{"formula": "amorphous Al2O3 with 7.2 F per nm²", "case": "surface Al atom (bonded to F and 2 O, and to C of the adsorbate; 1.1 Å below the adsorbate-free surface's top heavy atom) beside reacted CF2 (split into CF (on Al and O) and F (on Al)), coverage 0.90 per nm²", "xc": "HSE06 ΔSCF on r²SCAN+rVV10 geometries", "remark": "its lab check passed, but had no case like this; one small patch, and a learned potential made the glass; the surface is metastable, as it has a lower form; other products may be lower", "core-level Al 2p3/2 binding-energy shift (relative to the substrate's own line) [eV]": -0.59}
{"formula": "AlN(0001) with a 3:4 ratio of adsorbed F to top-layer Al", "case": "surface Al atom (bonded to 3 N, and to O of the adsorbate; 1.7 Å below the adsorbate-free surface's top heavy atom) beside intact adsorbed EtOH, adsorption density 1.00 nm⁻²", "xc": "r²SCAN ΔSCF on r²SCAN+rVV10 geometries", "remark": "its lab check passed, but had no case like this; the slab has an unscreened polarization field; the slab's own field lowers the top's lines by roughly 0.55 eV against the substrate's; a bond of the surface opens", "core-level Al 2p3/2 binding-energy shift (relative to the substrate's own line) [eV]": 0.29, "initial-state part of the Al 2p3/2 shift (relative to the substrate's own line) [eV]": 0.04}